First-principles data

Calculations on neutral Nb on the Al site in AlNbO4 (aluminum niobate) (space group No. 15) (24-atom simulation cell, with respect to the elemental phases) with PET-OMat-S (machine-learned potential) yield an E_form of 2.8 eV.